First-principles data

- Al₃MgSiN₅ in No. 1: r2SCAN meta-GGA magnetic moment per atom 0.00 Bohr magnetons per atom
- PtCo₂Mn in No. 123: r2SCAN meta-GGA magnetic moment per atom 2.02 Bohr magnetons per atom
- ScSrLiF₆ in No. 14: r2SCAN meta-GGA magnetic moment per atom 0.00 Bohr magnetons per atom
- monoclinic vanadium(IV) oxide in No. 14: DFT (PBE) magnetic moment per atom 0.33 Bohr magnetons per atom
- IrTm₂Li₃ in No. 123: DFT (PBE) (remark: 4f moments left out) magnetic moment per atom 0.00 Bohr magnetons per atom
- sodium tetrachlorozincate in No. 62: r2SCAN meta-GGA magnetic moment per atom 0.00 Bohr magnetons per atom
- Y(BH4)Br2 in I222: r²SCAN+rVV10 magnetic moment per atom 0.00 Bohr magnetons per atom
- YNi2B3 in I4/mmm: r2SCAN meta-GGA (remark: the magnetic order is undecided) magnetic moment per atom 0.00 Bohr magnetons per atom